DFT results

We ran optB88-vdW//rev-vdW-DF2 on MoF$_{6}$* + B* → MoF$_{5}$* + BF* on Mo(110) predosed to 23.2 B per nm² (surface cell area 1.12 nm²) (remark: the same calculation in rev-vdW-DF2 missed its lab check on clean surfaces' barriers; only an estimate, as no saddle converged; the top lies below the separated reactants or products) and found that its activation barrier with respect to the separately adsorbed reactants is -0.17 eV. When CH$_{3}$CHC(O)CHC* + O* → CH$_{3}$CC(O)CHC* + OH* on Ru(0001) is calculated with RPBE//rev-vdW-DF2, the activation barrier with respect to the separately adsorbed reactants is 1.83 eV. We ran r2SCAN+rVV10//rev-vdW-DF2 on N$_{2}$H$_{4}$* + F* → NH$_{2}$NH* + HF* on Ir(111) predosed to 11.6 F per nm² (surface cell area 1.03 nm²) (remark: the same calculation in rev-vdW-DF2 missed its lab check on clean surfaces' barriers; a lower minimum lies just before the saddle) and found that its activation barrier with respect to the separately adsorbed reactants is 0.66 eV.